{"formula": "Mo(110)-(2×1) with 0.5 ML of O in threefold hollow sites", "case": "surface O atom (bonded to 3 Mo, and to Ti of the adsorbate; 0.1 Å above the adsorbate-free surface's top heavy atom; one of 2 alike) beside the adsorbed product of the step Ti(NMe2)4 → Ti(NMe2)3* + NMe2*, adsorbed at an areal density of 0.89/nm²", "xc": "RPBE ΔSCF on r2SCAN+rVV10 geometries", "remark": "its lab check passed, but had no case like this; the product may have lower forms", "BE(O 1s) relative to the Fermi edge with single-line experimental calibration [eV]": 530.70}
{"formula": "reaction 3 IrF6(g) + 11/2 SiH2Cl2(g) → Ir3Si(s) + 9/2 SiF4(g) + 11 HCl(g)", "xc": "CCSD(T) with measured sublimation enthalpies and rev-vdW-DF2's formation energy of the solid", "ΔH(298 K) of reaction [eV]": -41.46}
{"formula": "clean tungsten (110) surface", "case": "ordered monolayer of the amine C10H6F17N (R-NH2 → RNH2*, R = 1H,1H,2H,2H-perfluorodecyl), 3.54 × 10¹⁴ molecules/cm², 1 per cell", "xc": "BEEF-vdW on rev-vdW-DF2 geometries", "remark": "not checked against measurements", "monolayer formation energy per molecule from the uncoated substrate and the vapor (negative values favorable) [eV]": -1.81, "work function of the surface without the monolayer [eV]": 5.05}
{"formula": "gaseous SnH3(NEt2)", "case": "name: (diethylamido)trihydridotin", "xc": "PBE0-D3(BJ)//ωB97X-D3(BJ)", "remark": "not checked against measurements", "vertical ionization potential [eV]": 7.69, "adiabatic ionization potential [eV]": 7.13}
{"formula": "reaction Ru(EtCp)(dmpd)* + H* → Ru(EtCp)* + Hdmpd* on Ru(0001) precovered with 10.1 H per nm²", "case": "1.59 nm² cell, Hdmpd: 2,4-dimethyl-1,3-pentadiene, dmpd: 2,4-dimethylpentadienyl", "xc": "harmonic transition-state theory on optB88-vdW//rev-vdW-DF2", "remark": "the same calculation in rev-vdW-DF2 missed its lab check on clean surfaces' barriers; the barrier may be too high, as the path starts above the reactants' lowest state; the search may have missed a lower arrangement of the layer; the path may rise further; only an estimate, as no saddle converged; may be too fast, as any rise to the separated fragments isn't counted", "log10 of the forward rate coefficient in s⁻¹ per surface site at 200 °C, for unit coverages of the reactants": -0.2, "log10 of the forward rate coefficient in s⁻¹ per surface site at 300 °C, for unit coverages of the reactants": 2.2, "log10 of the forward rate coefficient in s⁻¹ per surface site at 400 °C, for unit coverages of the reactants": 3.9}
{"formula": "hydroxylated monoclinic ZrO2(-111) facet bearing 4.5 bridging OH groups per square nanometer", "case": "HfCl4 adsorbed on a full inhibitor layer of aniline (bound by aniline + OH* → C6H6N* + H2O; 2.3 per nm²), surface cell area 1.33 nm²", "xc": "ωB97M-V//r2SCAN+rVV10", "remark": "not checked against measurements; includes a rearrangement of the surface", "ΔE_ads for the molecularly adsorbed state (negative = stable) [eV]": -2.01}
{"formula": "gas-phase reaction SiCl3(NCO) → SiCl3 + NCO", "xc": "a collision-limit estimate on ωB97M(2)//PBE0-D3(BJ)", "remark": "not checked against measurements", "common logarithm of an upper bound on the high-pressure-limit rate constant in s⁻¹ at 200 °C": -37.0, "common logarithm of an upper bound on the high-pressure-limit rate constant in s⁻¹ at 300 °C": -27.3, "common logarithm of an upper bound on the high-pressure-limit rate constant in s⁻¹ at 400 °C": -20.5}
{"formula": "first intermediate in the aqueous cleavage of the Si-N bond of Si(NH2)2F-NHSiH3 (a cluster model of silicon nitride) by acid hydrolysis with H3O⁺", "case": "1 further explicit water, etchant at 1 mol/L, associative path; at this point: adduct", "xc": "B3LYP-D4/C-PCM", "interatomic distance r(Si-N) for the bond to the departing group [Å]": 1.717, "new Si–O bond length [Å]": 1.903, "angle θ between the newly formed bond and the bond to the leaving group (LG) [degrees]": 89}
{"formula": "cubic Al3Sc", "sg": "Pm-3m", "case": "Rh at the Al position", "xc": "r²SCAN", "remark": "not checked against measurements", "Rh impurity formation energy, referenced to bulk Rh and bulk Al [eV]": -1.37}
{"formula": "CoSi2", "case": "B step edge (close-packed, triangular microfacet) on the (111) face, fluorite phase, monolayer step from vicinal (221), unreconstructed 10.8 Å terraces topped by an intact Si-Co-Si triple layer, edge termination ranked second in stability by PBEsol at the middle of the chemical potential range, its most undercoordinated atom Si with 4 neighbors, 1 extra Si per repeat unit beyond bulk and terraces", "xc": "PBEsol", "relaxation-induced lowering of the step energy E_step per repeat unit along the edge [meV]": 47, "additional missing neighbours per period along the step compared with the terraces (within 2.76 Å)": 3.33, "repeat distance along the step [Å]": 3.76, "ledge height [Å]": 3.07}
{"formula": "(101) surface of α-cristobalite SiO2 with a single-silanol density of 4.9 nm⁻²", "case": "surface O atom (bonded to Si, and to Si of the adsorbate; 0.1 Å above the adsorbate-free surface's top heavy atom) beside the adsorbed product of the step O-SiMe2(NMe2)* + N2O → O-SiMe(NMe2)(OMe)* + N2 (earlier: SiMe2(NMe2)2 binds at O-H and loses NMe2 as HNMe2), adsorbed at an areal density of 0.61/nm²", "xc": "r2SCAN on r2SCAN+rVV10 geometries", "remark": "the product may have lower forms", "net Bader charge of the oxygen atom in the ground state [e]": -1.62, "q_Bader(O) with the core hole (hole charge included) [e]": -0.91}
{"formula": "rock salt MgO", "case": "P interstitial defect, lowest-energy structure on the migration pathway", "xc": "PBEsol", "remark": "a rival form or path lies close; not checked against measurements", "lowest of the three principal elastic dipole components, charge +3, Fermi level pinned to the VBM (positive = lattice dilation) [eV]": 27.3, "middle of the three eigenvalues of the elastic dipole P, charge state q = +3, Fermi level pinned at the VBM, P > 0 for expansion [eV]": 27.3, "elastic dipole tensor, max. principal value (q = +3, EF at VBM, > 0 for expansion) [eV]": 39.9}
{"formula": "RuO4 on unpassivated C54-TiSi2(001)", "case": "coverage 0.64 × 10¹⁴ cm⁻², molecular state", "xc": "r2SCAN+rVV10", "remark": "not checked against measurements; partly dissociated, with a bond stretched by over 18%; the thin slab distorts; the surface is metastable, as it has a lower form; at best metastable, as a reacted form is lower in r2SCAN+rVV10; a bond of the surface opens", "E_ads (negative for stable adsorption) [eV]": -10.50}
{"formula": "OH-terminated a-InGaZnO4 (rearranged) after substitution of F for 1.7 OH per nm²", "case": "removal of one surface atom as ZnF2(g), 1.16 nm² supercell", "xc": "rev-vdW-DF2//r2SCAN+rVV10", "remark": "not checked against measurements; an upper bound; one patch of a glass that a learned potential made", "energy required for removal at the least strongly held site found, any ligands being taken from the surface [eV]": 4.30}
{"formula": "the reaction CHNH* → CH* + NH* on Si-terminated ZrSi2(021) (axes c < a < b)", "xc": "harmonic transition-state theory on RPBE//rev-vdW-DF2", "log10(k1/s⁻¹), forward step, T = 200 °C": 3.4, "log10(k1/s⁻¹), forward step, T = 300 °C": 5.1, "log10(k1/s⁻¹), forward step, T = 400 °C": 6.2, "log10(k_rev/s⁻¹) at 300 °C, per site at unit coverages": -4.7}
{"formula": "monoclinic HfO4Zr", "sg": "Pc", "case": "Co at the Hf position, net magnetization 4 μB (q = +1), 5 μB (q = 0), metastable geometry for q = +1", "xc": "r²SCAN", "remark": "the same atoms are lower as another defect; may be a broken-symmetry spin state; a lower electronic state was found; the spin is unsure; the host itself traps this carrier about as well; this method missed its lab check", "E(+/0) - E_VBM [eV]": 0.22, "E_CBM - E(+/0) [eV]": 4.25}
{"formula": "reaction Al(Me-amd)(CH3)2* → Al(Me-amd)(CH3)* + CH3* on Cu(111)", "case": "Me-amd: N,N'-dimethylacetamidinate", "xc": "harmonic transition-state theory on optB88-vdW//rev-vdW-DF2", "remark": "the same calculation in rev-vdW-DF2 missed its lab check on barriers", "log10(k1/s⁻¹), forward step, T = 200 °C": 9.3, "log10(k1/s⁻¹), forward step, T = 300 °C": 10.0, "log10(k1/s⁻¹), forward step, T = 400 °C": 10.5, "log10(k_rev/s⁻¹) at 300 °C, per site at unit coverages": 7.6, "reactive sticking coefficient at 300 °C (log10)": -1.6}
{"formula": "gas-phase reaction MoF6 + SiH3NHSiH3 → Mo(N(SiH3)2)F5 + HF", "case": "second reactant: a molecular model of an imide bridge; surface modeled: silicon nitride", "xc": "ωB97M-V//ωB97X-D3(BJ)", "remark": "not checked against measurements", "ΔH_rxn at 298 K [kJ/mol]": 25.5, "ΔG_rxn (100 °C, 1 bar) [kJ/mol]": 31.2, "ΔG_rxn (200 °C, 1 bar) [kJ/mol]": 32.6, "ΔG_rxn (300 °C, 1 bar) [kJ/mol]": 33.9, "ΔG_rxn (400 °C, 1 bar) [kJ/mol]": 35.1}
{"formula": "amorphous InGaZnO_x (In/Ga/Zn molar ratio 1/3/2)", "case": "O atom (bonded to 1 In, 1 Ga and 1 Zn; 3.91 Å from the defect) at interstitial H (charge -1; as a hydroxyl; nearest metals Ga at 2.5 Å, Zn at 2.5 Å, Ga at 2.6 Å, In at 3.0 Å and Zn at 3.4 Å)", "xc": "r²SCAN", "remark": "such values missed their lab check; a learned potential made the glass; metals trap two of the electrons, and in HSE06 such forms are almost never as stable as charge +1", "¹⁷O C_Q [MHz]": 5.10, "quadrupole asymmetry parameter η": 0.29}
{"formula": "hydrogenated a-C containing 36 atom % H (C96H54 supercell)", "case": "one H2O molecule, at rest in the lowest-energy site of one cell, centered 2.55 Å from the nearest atom of the pristine glass, shortest H–H contact 2.18 Å", "xc": "r2SCAN+rVV10", "remark": "the glass is a bond-switching model; for the intact gas, which may also react with the glass", "7th highest guest harmonic frequency in the frozen-host approximation [cm^-1]": 150, "8th highest guest harmonic frequency in the frozen-host approximation [cm^-1]": 100, "9th highest guest harmonic frequency in the frozen-host approximation [cm^-1]": 70}
{"formula": "isolated system of one neutral lutetium atom and one neutral iridium atom", "case": "lowest state found, head-on (180° c.m. scattering), c.m. energies", "xc": "scalar-relativistic MP2", "remark": "not checked against measurements; lacks spin-orbit coupling, which matters here; less sure, as one determinant describes the pair poorly; far from CCSD(T), as second order isn't enough", "internuclear separation at closest approach for E = 10 eV [Å]": 1.546, "internuclear separation at closest approach for E = 30 eV [Å]": 1.401}
{"formula": "hexagonal CRe2", "sg": "P63/mmc", "xc": "r2SCAN+SOC + Boltzmann transport", "remark": "the same calculation in r2SCAN missed its lab check", "a-axis phonon-limited resistivity at 295 K [uOhm cm]": 11.3, "electron-phonon resistivity at 295 K along [001] [uOhm cm]": 4.56, "directionally averaged electron-phonon resistivity at 295 K [uOhm cm]": 7.56}
{"formula": "monoclinic HfO2", "sg": "P21/c", "case": "Fe on Hf's site, net spin 5 μB at charge +1 and 4 μB at charge 0", "xc": "HISS", "remark": "the spin is unsure", "mass-weighted atomic displacement between the relaxed +1 and 0 charge states [amu^½ Å]": 3.55, "maximum ionic displacement between the +1 and 0 charge states [Å]": 0.23}
{"formula": "aqueous conversion of [TiO(C3H2O4)(H2O)3] (octahedral, singlet, ligand bound by 2 carboxyl O) to [Ti(C3H2O4)(OH)2(H2O)2] (octahedral, singlet, ligand bound by 2 carboxyl O)", "case": "balanced by liquid water; ligand, in any protonation state: malonate", "xc": "ωB97M-V/SMD//B3LYP-D4 with 12 explicit outer waters and a learned potential's vibrations", "remark": "not checked against measurements; unsure by about 10 kJ/mol", "ΔG° at 25 °C [kJ/mol]": 1.0}
{"formula": "wurtzite-type GaN with antimony substituted on 16.7% of the cation sites", "case": "zero stress, one Ga40Sb8N48 special quasirandom structure (SQS)", "xc": "r2SCAN+rVV10", "remark": "not checked against measurements; the gap is narrow, which makes responses unsure", "longitudinal bulk acoustic wave velocity along the c axis, open circuit [km/s]": 7.00}
{"formula": "C_O with an additional F near the a-SiO2/a-InGaZnO4 interface, model 2", "case": "in the amorphous InGaZnO4, 2.0 Å away from interface 1", "xc": "HSE06", "remark": "one site in one model; shallow levels aren't counted; includes a wider rearrangement of the stack", "Fermi-level-independent charge state in the band gap of amorphous InGaZnO4 [e]": 3}
{"formula": "transfer of one H atom from adsorbed C6H6 to the Rh(211) surface to leave adsorbed cyclo[CCHCHCHCHCH]", "xc": "r2SCAN+rVV10//rev-vdW-DF2", "remark": "not checked against measurements; the slab's lower magnetic state isn't used", "reaction energy with each species adsorbed separately [eV]": 0.06}
{"formula": "vacancy-compensated Ca-doped HfO2 (monoclinic, P21/c) with 6.25% Ca on cation sites and 3.12% vacancies on O sites", "case": "Hf30Ca2O62 SQS supercell, one configuration, matched to the polar phase's (001) plane at +2% biaxial strain, own lowest-energy orientation", "xc": "r2SCAN+rVV10", "mean Ca charge state from Bader partitioning, positive for electron loss [e]": 1.57, "mean Hf charge state from Bader partitioning, positive for electron loss [e]": 2.72, "mean O charge state from Bader partitioning, positive for electron loss [e]": -1.36}
{"formula": "the gas-phase dissociation SiMe2F → SiMe2 + F", "xc": "CCSD(T)//ωB97X-D3(BJ)", "remark": "not checked against measurements", "0 K bond dissociation energy [eV]": 5.49}
{"formula": "gas-phase EI fragmentation pathway InH2Cl + e⁻ → InHCl + H⁺ + 2e⁻", "xc": "r2SCAN-D4//ωB97X-D3(BJ)", "remark": "not checked against measurements", "0 K thermochemical threshold energy [eV]": 16.40}
{"formula": "cubic NZr", "sg": "Fm-3m", "case": "self-supporting film (orientation (100), thickness 0.92 nm), conduction along [001] at 300 K, 4 atomic planes thick", "xc": "PBEsol + non-self-consistent spin-orbit coupling on rescaled r2SCAN geometries", "remark": "not checked against measurements", "ballistic-limit G/W (chemical potential shift Δμ = -0.2 eV) [G₀/nm]": 9.95, "ballistic-limit G/W (chemical potential shift Δμ = -0.1 eV) [G₀/nm]": 10.9, "ballistic-limit G/W (chemical potential shift Δμ = +0.1 eV) [G₀/nm]": 11.9, "ballistic-limit G/W (chemical potential shift Δμ = +0.2 eV) [G₀/nm]": 12.4}
{"formula": "orthorhombic SiTi", "sg": "Pnma", "case": "O interstitial defect, most favorable position, O surrounded by 1 Si and 3 Ti atoms", "xc": "r²SCAN", "energy quantum of the softest of the three localised oxygen vibrations with the host held fixed [meV]": 56, "energy quantum of the second-highest of the three localised oxygen vibrations with the host held fixed [meV]": 67, "highest of the three localised-mode energies of oxygen (frozen host) [meV]": 69}